First-principles data

We ran r²SCAN on Mo₂Si (#140) and found that its magnetization M is 0.00 μB/atom.
We ran HSE06+D3 on MgNiFeSnSe4 (P63mc) and found that its magnetization M is 0.25 μB/atom.
When VPdGe (#119) is calculated with r²SCAN, the magnetization M is 0.00 μB/atom.
We ran r2SCAN+rVV10 on LaAsSe (#62) and found that its magnetization M is 0.00 μB/atom.
When MgAl₂O₄ (#4) is calculated with r²SCAN, the magnetization M is 0.00 μB/atom.
We ran r²SCAN on CrRhP (P-62m) and found that its magnetization M is 0.00 μB/atom.
We ran r²SCAN on YCoSi2 (Cmcm) and found that its magnetization M is 0.00 μB/atom.
We ran r2SCAN+U+rVV10 on Hg₂MnF₆ (#13) and found that its magnetization M is 0.00 μB/atom.